According to LDA on r2SCAN+rVV10 geometries, a free-standing ZrO2 slab (parent phase: monoclinic P21/c, orientation: (-111), cation layers: 5) (44 Å² surface cell, 3 H2O added to each of the top and bottom faces) (remark: not checked against measurements) has a relative energy ΔE taking the bulk m-phase (P21/c) and isolated H2O at 0 K as zero of -105.7 meV per cation.
At the PBEsol on HSE06 geometries level, silicon at the hafnium position in o-HfO2 (Pca2_1, orthorhombic) (charge -1, spin 1/2, about C1 symmetry, nucleus: O with 1 Si at 1.71 Å and 2 Hf at 2.11 to 2.23 Å, 1.71 Å from the atom with the most spin) (remark: the electron may be partly the host's own) shows a ¹⁷O A_iso of -49.6 MHz, a ¹⁷O anisotropic HFCC A_aniso (A∥ = A_iso + 2A_aniso) of -7.09 MHz, a C_Q(¹⁷O) of 3.07 MHz and a net spin within the atom's Voronoi cell of 0.049 electrons.